DFT results

Fe2Si [P4/mmm]; r2SCAN meta-GGA; E_form: -0.15 eV per atom [experiment: Fe2Si (phase not stated): formation enthalpy = -77.9 kJ/mol]
rhombohedral Zr2SbS [R3m, no. 160]; r2SCAN meta-GGA (remark: metallic, and in good metals electrons carry most of the heat); electronic heat conductivity λe at 300 K by the Wiedemann–Franz–Lorenz law: 19 W/mK; ratio of bulk modulus to shear modulus: 1.88; longitudinal wave velocity: 5.52 km s⁻¹; transverse sound velocity: 3.08 km s⁻¹; average sound velocity: 3.43 km s⁻¹; Debye temperature: 371 K; minimal lattice thermal conductivity (k_min): 0.86 W/mK
rhombohedral FrYbTe2 [R-3m, no. 166]; r2SCAN+rVV10; mean atoms-in-molecules (AIM) charge on Fr: 0.75 e; mean atoms-in-molecules (AIM) charge on Yb: 1.65 e; mean atoms-in-molecules (AIM) charge on Te: -1.20 e
α-cesium tetraiodocadmate; r2SCAN+rVV10; electron density-of-states effective mass: 0.46 m_e; effective DOS Nc (T = 300 K): 7.7e+18 cm^-3; energy of the next conduction band above the lowest one: 0.55 eV; hole effective mass: 0.90 m_e; hole DOS mass mdh: 2.2 m_e; hole effective density of states (Nv) at 300 K: 8.1e+19 cm^-3